Computed values

Q: What does r2SCAN give for an O atom (bonded to 1 Ga and 3 Zn; 3.53 Å from the defect) at interstitial H (charge -1; as a hydroxyl; nearest metals Ga at 2.4 Å, Zn at 2.4 Å, Zn at 2.7 Å, Zn at 3.1 Å and Zn at 3.2 Å) in amorphous ternary oxide containing gallium and zinc in a mole ratio of 1 to 1 (remark: such values missed their lab check; a learned potential made the glass; metals trap two of the electrons, and in HSE06 such forms are almost never as stable as charge +1; includes a lasting rearrangement of the glass)?
A: The C_Q(¹⁷O) is 4.30 MHz and the η (EFG) is 0.36.

Task: estimate the r2SCAN on r2SCAN+rVV10 geometries result for one H2O molecule in Si36N22C28H54 model of a-SiCN:H at 39 at% H (most stable location in one simulation box, center-to-nearest-atom distance in undisturbed glass: 2.33 Å, shortest contact: H···N 1.98 Å) (remark: not checked against measurements; the glass is a bond-switching model; for the intact gas, which may also react with the glass).
Answer: insertion energy (from the gas phase, negative when bound) -0.40 eV

Q: What does RPBE give for a single Si adatom on Ni(111)?
A: The nearest Ni neighbor distance in the transition-state geometry of the most favorable hop is 2.18 Å, the h_TS of the easiest hop (zero at the clean surface's outermost atom) is 1.66 Å, the Bader charge at the saddle point for the most favorable hop is 0.48 e and the magnitude of the adatom's Hirshfeld magnetic moment (spin only) at the easiest hop's transition state is 0.10 μB.

Q: What does r2SCAN+rVV10 give for the removal of one surface atom as GeI(g) on (100)-(2×1) Si0.5Ge0.5 with a single H on each dimer atom, after trading 4.9 H per nm² for I (surface unit cell of 1.23 nm²) (remark: not checked against measurements; an upper bound; one random arrangement of the alloy)?
A: The lowest removal energy found among the sites, with any ligands supplied by the surface is 4.89 eV.

Task: estimate the r2SCAN+rVV10 result for a single Ru adatom on Co(0001) with Ag in a quarter of its top layer (remark: not checked against measurements; the added element's arrangement is assumed).
Answer: lowest hopping diffusion barrier 1.015 eV and barrier for replacement of a surface-layer atom by the adatom (exchange process) 1.380 eV

Q: What does HSE06-D3//r2SCAN+rVV10 give for Se(SiMe3)2 adsorbed on α-cristobalite SiO2(101) with 4.9 single silanols per nm² (molecularly adsorbed at 0.61 per nm²) (remark: the same calculation in r2SCAN+rVV10 missed its lab check)?
A: The binding energy to the surface (negative if bound) is -0.97 eV.

Q: What does r2SCAN + Boltzmann transport with a constant mean free path give for HfReSi (P-62m) (r2SCAN structure) (remark: this method missed its lab check; so anisotropic that a polycrystal's value can lie far from the mean)?
A: The ordinary low-field Hall coefficient R_H for B ∥ a at 295 K (negative for electrons) is 13.4 ×10⁻¹⁰ m³/C, the low-field ordinary R_H (295 K, H ∥ c) is 27.9 ×10⁻¹⁰ m³/C and the ordinary Hall effect (OHE) coefficient averaged over orientations at 295 K (weak field, negative for electrons) is 18.2 ×10⁻¹⁰ m³/C.

Task: estimate the r2SCAN+rVV10 result for a hexagonal wurtzite AlN(0001) slab between the V-terminated (111) surfaces of two VN electrodes shorted together (8 cation planes thick, rock-salt VN strained to fit the film, abrupt single-domain model, at the interface that the polarization points away from) (remark: not checked against measurements; the electrode is strained by up to 5.6%; an electrode reconstructed).
Answer: d(outermost film cations–first electrode plane) 2.48 Å, first-layer buckling of the electrode 0.22 Å, electrode Bader charge (half nearest the interface) 5.57 e/nm², average Bader charge of the film's outermost N atoms -2.26 e and signed distance from the film's outermost cation plane to its outermost nitrogen atom (outward positive) 0.77 Å

Task: estimate the r2SCAN+rVV10 result for a shorted capacitor of wurtzite GaN (0001) between Nb-ended NbN(111) electrodes (8 cation planes thick, rock-salt NbN strained to fit the film, single domain) (remark: not checked against measurements).
Answer: lower principal misfit strain in the electrode fitted to the film (+ tensile, − compressive) 2.2 % and highest eigenvalue of the in-plane strain tensor of the electrode matched to the film (tension positive) 2.2 %

Task: estimate the ωB97M-V//ωB97X-D3(BJ) result for the fragmentation of gaseous InCl(OH) into InCl and OH⁻ upon electron capture (remark: not checked against measurements).
Answer: reaction threshold energy from thermochemistry at 0 K -0.09 eV

Q: What does ωB97M-V//r2SCAN+rVV10 give for the reaction O-H* + ZnEt2 → O-ZnEt* + C2H6 (first ligand exchange) on hydroxylated (-111) surface of monoclinic HfO2, bearing 2.3 terminal and 2.3 bridging OH groups per square nanometre (surface cell area 1.31 nm²) (remark: not checked against measurements)?
A: The energy of adsorption before reaction, with negative values for bound states is -1.60 eV, the reaction energy from separated reactants to separated products is -1.40 eV, the reaction energy for the lowest-energy site found, between separated reactants and separated products is -1.81 eV, the pre-desorption reaction energy, from separated reactants to adsorbed products is -1.81 eV and the ΔE_des of the gaseous product is 0.41 eV.

Q: What does rev-vdW-DF2 give for CH adsorbed on Ru(0001) precovered with 3.9 N per nm² (1.02 nm² cell) (remark: the search may have missed a lower arrangement of the layer)?
A: The shortest adsorbate-to-substrate C–Ru bond distance is 2.00 Å and the r(C–H) within the adsorbate is 1.10 Å.